tetragonal In4Pd (P4/nbm), (001) slab, 11.6 Å film
functional: PBEsol
average distance from each atom to its closest neighbor: 2.752 Å
slab thickness d between the centres of the outermost atoms: 8.658 Å
smallest interatomic separation: 2.738 Å

Al3Ga2IrSc3, (10-10) film, about 12 Å thick (on the ordered crystal's own axes), with Sn for the outermost Ga
functional: PBEsol
average distance from each atom to its closest neighbor: 2.640 Å
distance between the outermost atomic planes: 10.30 Å
nearest-neighbor distance between a substituted site and the rest of the film: 2.719 Å

tetragonal Pt2Ru (I4/mmm), (001) slab, 5.8 Å film
functional: r2SCAN
average distance from each atom to its closest neighbor: 2.662 Å
slab thickness d between the centres of the outermost atoms: 3.655 Å
smallest interatomic separation: 2.662 Å

scheelite-type calcium molybdate (I41/a), (101) slab, 9.5 Å film
functional: HSE06
average distance from each atom to its closest neighbor: 1.853 Å
slab thickness d between the centres of the outermost atoms: 8.509 Å
smallest interatomic separation: 1.731 Å